Computed values

Crystal  Space group  Functional  Result
In2AlN2P  P3m1  r2SCAN  frequency of the lowest Γ-point optical mode (negative values denote imaginary frequencies) 36.44 cm^-1
As<sub>2</sub>NaNiV  No. 119  MACE-MPA-0 (machine-learned potential)  frequency of the lowest Γ-point optical mode (negative values denote imaginary frequencies) 74.92 cm^-1
AuBaPtZn<sub>2</sub>  No. 107  HSE06  frequency of the lowest Γ-point optical mode (negative values denote imaginary frequencies) 57.04 cm^-1
N<sub>2</sub>V<sub>3</sub>  No. 167  PBEsol  frequency of the lowest Γ-point optical mode (negative values denote imaginary frequencies) 219.8 cm^-1; basal-plane ρ<sub>e</sub>-ph at room temperature 47.92 μΩ-cm; c-axis resistivity due to electron-phonon scattering at room temperature 42.90 μΩ-cm; λ 0.595; mean free path l<sub>e</sub> of conduction electrons at room temperature 2.529 nm